Computed values

ordered GaTe₀.₅Se₀.₅ (No. 99) was studied in HSE06, where its enthalpy of formation equals -0.3 eV/atom. MoRhTaTi (No. 216) was studied in PBEsol, where its cell volume per atom equals 15 Å3/atom. Within r²SCAN+D3(BJ), C₅P₄ (No. 161) is found to have a cell volume per atom of 22 Å3/atom. CuGaHf₄ (No. 97) was studied in r2SCAN (remark: without LO-TO splitting), where its highest optical phonon frequency at Γ equals 267 1/cm.